DFT results

Task: estimate the PBE0-D3(BJ) result for the gas-phase reaction SiMeF3 → SiF3 + Me.
Answer: Si-C distance to the leaving ligand in the reactant 1.827 Å, total Wiberg-Mayer bond order to the leaving ligand 0.87, relaxed force constant of the bond that breaks 335 N/m, Bader charge on the leaving ligand in the reactant -0.66 e and electronic dissociation energy to unrelaxed fragments 464 kJ/mol

Q: What does PBE0-D3(BJ) give for the gas-phase reaction SiMe3(NC4H8) → SiMe2(NC4H8) + Me (NC4H8: pyrrolidino)?
A: The Si-C distance to the leaving ligand in the reactant is 1.878 Å, the total Wiberg-Mayer bond order to the leaving ligand is 0.84, the relaxed force constant of the bond that breaks is 275 N/m, the Bader charge on the leaving ligand in the reactant is -0.72 e and the electronic dissociation energy to unrelaxed fragments is 416 kJ/mol.

Task: estimate the PBE0-D3(BJ) result for the gas-phase reaction SiMe3(vinyl) → SiMe3 + vinyl.
Answer: Si-C distance to the leaving ligand in the reactant 1.869 Å, total Wiberg-Mayer bond order to the leaving ligand 0.87, relaxed force constant of the bond that breaks 291 N/m, Bader charge on the leaving ligand in the reactant -0.73 e and electronic dissociation energy to unrelaxed fragments 438 kJ/mol

Task: estimate the PBE0-D3(BJ) result for the gas-phase reaction SiMe3(NH2) → SiMe2(NH2) + Me.
Answer: Si-C distance to the leaving ligand in the reactant 1.877 Å, total Wiberg-Mayer bond order to the leaving ligand 0.84, relaxed force constant of the bond that breaks 278 N/m, Bader charge on the leaving ligand in the reactant -0.73 e and electronic dissociation energy to unrelaxed fragments 418 kJ/mol

Q: What does PBE0-D3(BJ) give for the gas-phase reaction Si(iBu)4 → Si(iBu)3 + iBu?
A: The Si-C distance to the leaving ligand in the reactant is 1.893 Å, the total Wiberg-Mayer bond order to the leaving ligand is 0.88, the relaxed force constant of the bond that breaks is 263 N/m, the Bader charge on the leaving ligand in the reactant is -0.70 e and the electronic dissociation energy to unrelaxed fragments is 408 kJ/mol.

Q: What does PBE0-D3(BJ) give for the gas-phase reaction SiH3(CH2SiMe3) → SiH3 + CH2SiMe3?
A: The Si-C distance to the leaving ligand in the reactant is 1.866 Å, the total Wiberg-Mayer bond order to the leaving ligand is 0.94, the relaxed force constant of the bond that breaks is 284 N/m, the Bader charge on the leaving ligand in the reactant is -0.68 e and the electronic dissociation energy to unrelaxed fragments is 415 kJ/mol.